{"formula": "borcarite (Ca4Mg[B4O6(OH)6](CO3)2)", "xc": "r2SCAN+rVV10", "mean atoms-in-molecules (AIM) basin volume for Ca [Å³]": 11.9, "mean atoms-in-molecules (AIM) basin volume for Mg [Å³]": 4.5, "mean atoms-in-molecules (AIM) basin volume for H [Å³]": 2.3, "mean atoms-in-molecules (AIM) basin volume for B [Å³]": 1.1, "mean atoms-in-molecules (AIM) basin volume for C [Å³]": 2.9, "mean atoms-in-molecules (AIM) basin volume for O [Å³]": 13.6}
{"formula": "tetragonal Li4US5", "sg": "I4/m", "xc": "r²SCAN", "mean atoms-in-molecules (AIM) basin volume for Li [Å³]": 3.7, "mean atoms-in-molecules (AIM) basin volume for U [Å³]": 17.1, "mean atoms-in-molecules (AIM) basin volume for S [Å³]": 30.1}